First-principles data

| Formula | Space group | Theory | Result |
|---|---|---|---|
| C28H24Co2N6O12 | P-1 | r²SCAN+rVV10 | conduction-band effective mass at 8° from [1−10] 1.5 m_e; conduction-band effective mass at 7° from [110] 9.3 m_e |
| ZnCuIr2Ba4 | P-6m2 | r²SCAN+rVV10 | mean net atomic charge of Ba from Bader analysis 0.84 e; mean net atomic charge of Ir from Bader analysis -1.49 e; mean net atomic charge of Cu from Bader analysis -0.29 e; mean net atomic charge of Zn from Bader analysis -0.08 e |
| CuTeSe2 | Cm | r²SCAN+rVV10 | unscreened intraband plasma energy 2.90 eV; minimum unscreened plasma energy over polarizations 0.92 eV; lowest plasmon frequency 18.32 eV; solar absorptance of an opaque sample 52 %; VLT (10 nm film) 30 %; hyperbolic spectral bandwidth Δ(ħω) 1.19 eV |
| Zr3AgBa4O12 | Im-3m | r²SCAN | optical reflectivity R at 450 nm 12 %; optical reflectivity R at 550 nm 7 %; optical reflectivity R at 633 nm 14 %; optical reflectivity R at 650 nm 16 % |
| CrMo4W4 | Fmmm | r²SCAN | ΔE_f 0.07 eV/atom |
| IrCr3 | Pm-3n | r²SCAN | net spin moment 0.00 μ_B/atom |
| dysprosium ferrite orthoferrite | - | r²SCAN+U | elastic constant C11 333 GPa; elastic constant C12 149 GPa; elastic constant C13 149 GPa; elastic constant C22 286 GPa; elastic constant C23 129 GPa; elastic constant C33 310 GPa |
| CuNi2S3 | Fdd2 | r²SCAN | mean net atomic charge of Cu from Bader analysis 0.62 e; mean net atomic charge of Ni from Bader analysis 0.68 e; mean net atomic charge of S from Bader analysis -0.66 e |
| AgNi3Ca2As4 | P-4m2 | r²SCAN | Bader volume averaged over Ca sites 13.4 Å³; Bader volume averaged over Ni sites 14.2 Å³; Bader volume averaged over Ag sites 18.6 Å³; Bader volume averaged over As sites 21.3 Å³ |
| Ag2NaCs3F9 | P-3m1 | r²SCAN | energy separation to the next valence band of the same spin 0.20 eV |
| PdNi2Ti2 | P4/mbm | r²SCAN | unscreened intraband plasma energy 2.81 eV; minimum unscreened plasma energy over polarizations 2.28 eV; lowest plasmon frequency 11.14 eV; solar absorptance of an opaque sample 42 %; VLT (10 nm film) 19 %; hyperbolic spectral bandwidth Δ(ħω) 0.00 eV |
| Ba4Ce3O10 | I4/mmm | r²SCAN | m* of holes parallel to the (001) plane 3.2 m_e |